Within HSE06, zinc carbodiimide (R-3m, rhombohedral) (remark: doubtful) is found to have a directionally averaged hole effective mass (harmonic mean) of 0.836 m₀.
Within r²SCAN, wurtzite magnesium monosulfide is found to have a directionally averaged hole effective mass (harmonic mean) of 0.750 m₀.
Rb₂Cu₂SSe (Amm2, orthorhombic) was studied in HSE06, where its directionally averaged hole effective mass (harmonic mean) equals 0.737 m₀.
Within PBEsol, Fe2TiSi (Fm-3m) is found to have a directionally averaged hole effective mass (harmonic mean) of 0.385 m₀.
Within GLLB-SC, Ga₂TeS (P6₃mc, hexagonal) is found to have a directionally averaged hole effective mass (harmonic mean) of 0.292 m₀.
Within HSE06, LiLa2AuO2TeS (Pmm2) (1 + 1 superlattice) is found to have a directionally averaged hole effective mass (harmonic mean) of 0.445 m₀.
SrCaAg₂As₂ (P-3m1, trigonal) was studied in HSEsol, where its directionally averaged hole effective mass (harmonic mean) equals 0.066 m₀.
Within r²SCAN, CsKCAs₂ (Cm, monoclinic) (1/1 SL) (remark: doubtful) is found to have a directionally averaged hole effective mass (harmonic mean) of 1.228 m₀.